Task: estimate the DFT-HSE06 result for Ag₂BaSiS₄ in I4̄2m.
Answer: highest zone-center phonon frequency of the computed cell 518.7 cm⁻¹

Task: estimate the SevenNet-0+D3(BJ) (machine-learned potential) result for As in R3̄m.
Answer: highest zone-center phonon frequency of the computed cell 393.5 cm⁻¹